Simulation summary

When C at a substitutional site neighboring a H interstitial defect (C_Si–H_i) in Si (charge +1, C3v symmetry, atom: the defect's C, with 1 H and 3 Si as neighbours) is calculated with r²SCAN, the on-site force constant along the stiffest axis (all other atoms fixed) is 32.7 eV/Å², the intermediate principal value of the onsite force-constant tensor Φii (all other atoms clamped) is 15.9 eV/Å² and the smallest eigenvalue of the on-site force-constant matrix with all other atoms held fixed is 15.7 eV/Å². When interstitial H next to interstitial N in 4H-SiC (space group P63mc) (4H polytype, charge 0, Cs symmetry, atom: the defect's N, with 1 C and 2 Si as neighbours) is calculated with r²SCAN, the on-site force constant along the stiffest axis (all other atoms fixed) is 59.1 eV/Å², the intermediate principal value of the onsite force-constant tensor Φii (all other atoms clamped) is 42.2 eV/Å² and the smallest eigenvalue of the on-site force-constant matrix with all other atoms held fixed is 5.60 eV/Å².